Q: What does DFT-PBEsol give for amorphous Ni36Al24C40 (melt-quenched) (remark: some light atoms bonded to each other; not fully relaxed; a learned potential made the glass)?
A: The min. Al–Al NN distance is 2.59 Å, the d_min(Al–Ni) is 2.24 Å, the d_min(Al–C) is 1.95 Å, the min. Ni–Ni NN distance is 2.33 Å, the d_min(Ni–C) is 1.77 Å and the min. C–C NN distance is 1.27 Å.